First-principles data

PBEsol ΔSCF on HSE06 geometries gives a Si atom (bonded to 1 P at 2.20 Å and 3 Si at 2.37 to 2.42 Å; bonded to the added P; 1.6 Å into the Si from the interface) at a Si dangling bond (backed by two Si and one O) with P in place of the Si (charge -2; 0.4 Å into the Si from the interface) in a stack of HfO2 on Si(001) (remark: atoms' shifts narrowly missed their lab check; one small model of the interface; includes a wider rearrangement of the stack; the frozen core made Si's shifts 12% too large in test molecules) an E_B(Si 2p, with defect) − E_B(Si 2p, same atom without defect) of -0.23 eV, an initial-state term of ΔE_B(Si 2p) relative to the same atom in the defect-free model of -0.20 eV and a ΔE_B^final(Si 2p), screening term only, vs. the same atom without the defect of -0.03 eV.

RPBE//r2SCAN+rVV10 predicts that the reaction O-SiH2(NMe2)* + H2O → O-SiH2(OH)* + HNMe2 (co-reactant's ligand exchange; following O-H* + SiH2(NMe2)2 → O-SiH2(NMe2)* + HNMe2; the grafted Si is bonded to one O of the surface) on (101) face of α-cristobalite (SiO2) bearing 4.9 single silanols (≡Si–OH) per square nanometre (periodic cell with a 1.63 nm² cross section) (remark: r2SCAN+rVV10 missed its lab check on barriers) has a forward barrier from the adsorbed state of 0.82 eV, an E(TS) − E(separated reactants) of 0.45 eV, an E_a,rev (from adsorbed products) of 0.74 eV and an overall energy barrier including desorption (largest rise from any state to a subsequent one) of 0.82 eV.

r2SCAN ΔSCF on r2SCAN+rVV10 geometries gives a Zr atom (in Cl3Zr; bonded to 3 Cl, and to 3 N of the surface) of the adsorbed product of the step N-H* + ZrCl4 → N-ZrCl3* + HCl on NH/TiN(111) (1 ML, bulk-continuation N sites) (at a coverage of 1.08/nm²) (remark: not checked against measurements; an idealized termination; the product may have lower forms; less sure for a transition metal in a compound) a XPS chemical shift of Zr 3d5/2 vs. Zr bonded to 4 Cl in ZrCl4(g) (adsorbate-free surface work function added) of -5.77 eV, an initial-state Zr 3d5/2 binding energy shift (vs. Zr bound to 4 Cl in gaseous ZrCl4, work function of the adsorbate-free surface added) of -3.14 eV and a final-state (FS) term of the Zr 3d5/2 CLS (ref. Zr bound to 4 Cl in ZrCl4 gas, adsorbate-free surface WF added) of -2.63 eV.

ωB97X-D3(BJ) gives the product complex of the gas-phase abstraction V(N(CH3)2)4 + OH → V(CH3NCH2)(N(CH3)2)3 + H2O (spin multiplicity 3) an entropy with respect to the infinitely separated reactants (298 K, 1 bar) of -118.0 J/(mol K), a Hirshfeld fragment charge (first reactant) of 0.22 e and a total spin population on the atoms of the first reactant of 2.00.

HSE06 + one-dimensional multiphonon theory gives F on O's site next to a vacancy of O in monoclinic HfO2 [P21/c] (on the O site with 4 Hf neighbours at a mean 2.20 Å and the O site with 3 Hf neighbours at a mean 2.08 Å, net spin 1 μB at charge 0 and 0 μB at charge -1) (remark: such values missed their lab check badly, and real capture can be far faster) a σ_n(T = 300 K) for direct multiphonon capture of an electron at a defect of charge 0 of 8e-15 cm², a σ_n(T = 450 K) for direct multiphonon capture of an electron at a defect of charge 0 of 7e-15 cm², a C_n (300 K, direct multiphonon capture, defect charge q = 0 before capture) of 7.5e-08 cm³/s and an E_σ for electron capture near 300 K, initial charge state q = 0 of -0.01 eV.

r2SCAN-D4/SMD//B3LYP-D4 predicts that the aqueous cleavage of the Si-O bond of SiF-O at a corner of the cube Si8O12, whose other corners bear H (a cluster model of SiO2) by HF2⁻ (3 further explicit waters, etchant at 1 mol/L, associative path) (remark: this method missed its lab check; in ωB97M-V/SMD it lies below a neighboring minimum, so is no barrier from that side) has a free energy of the third activated complex (H transfer) relative to the sum of the individual reactant free energies at 25 °C of 18.5 kJ mol⁻¹.

r2SCAN+rVV10 gives a free-standing (-111) film of 6 cation layers cut from monoclinic (P21/c) HfO2 (bare, doped with 2 In for Hf and 1 O vacancy per 44 Å² cell, dopants in the middle layers) (remark: not checked against measurements) a mean Δ bond vector, doped vs undoped, cation layer 1 from the surface, symmetrized over both faces of 0.03 Å, a mean Δ bond vector, doped vs undoped, cation layer 2 from the surface, symmetrized over both faces of 0.04 Å and a mean Δ bond vector, doped vs undoped, cation layer 3 from the surface, symmetrized over both faces of 0.24 Å.

rev-vdW-DF2//r2SCAN+rVV10 predicts that the etch reaction CoO(s) + 2 HCl(g) + PMe3(g) → CoCl2(PMe3)(g) + H2O(g) of bulk CoO [Fm-3m] (remark: only r2SCAN+rVV10 has a lab check's verdict; another spin state is close in energy) has a ΔE_rxn per atom removed (overall reaction) of -1.01 eV.

transition-state theory on r2SCAN+rVV10 predicts that the reaction Si-O + H2S → Si-SH + H-O of one molecule with one Si-O bond in low-k organosilicate glass (SiCOH) with a 1:3 CH3:Si ratio (Si30C10O55H30 supercell) (single typical site: bond length 1.62 Å, Si under attack with 4 O neighbors, departing O with 2 Si neighbors and a bond angle of 137°) (remark: not checked against measurements; the glass is a bond-switching model; rough, as the saddle's unstable mode wasn't resolved; the attacked bond doesn't fully break; no tunnelling or back reaction) has a log₁₀ A (pre-exponential factor A in s⁻¹, with zero-point correction, 900 °C) of 11.9.

r2SCAN+rVV10 predicts that the band of the Al-N stretch of NH2 bonded to Al (2 modes per cell) at the reacting site before the step N-H* + SiMe3(NMe2) → N-SiMe3* + HNMe2 on AlN(10-10) passivated with one NH2 group on every outermost Al and one H atom on every outermost N (lateral cell size 0.9 nm²) has an intensity-weighted band centre (harmonic) of 733 cm⁻¹ and a vibrational wavenumber in the harmonic approximation with hydrogen exchanged for deuterium of 706 cm⁻¹.

r2SCAN+rVV10//rev-vdW-DF2 predicts that CH3NH(ads) on NiAl(100) with Al termination (remark: the same calculation in rev-vdW-DF2 missed its lab check) has a ΔE_form with CH4, NH3 and H2 gases as the energy reference of -0.78 eV.

RPBE predicts that Ag at the coincidence interface of Cu(111) with W(110) (one solute atom per 1.11 nm², matched at 10:8 surface cells, rotated by 5.3°, W strained by -0.3% and -2.3%) (remark: not checked against measurements; an idealized interface, with no sites tried inside the W) has an energy change on moving the solute from a substitutional site in bulk Cu to the most stable segregation site of -0.17 eV.